First-principles data

Si(100) 2×1 with both atoms of every dimer bearing one Br, etch step (*Si)2SiBr2 + Cl(g) → (*Si)SiBr2Cl + *Si• (Cl• breaking the Si-Si back bond; once the site has reacted with 1 Br2), A = 1.18 nm² per surface cell | RPBE//r2SCAN+rVV10 (remark: not checked against measurements; includes the strain of a crowded layer; one ligand starts as a bridge to another atom; other bonds change too; without the halogen atom's spin-orbit coupling) | E(product) − E(separated reactants): -1.40 eV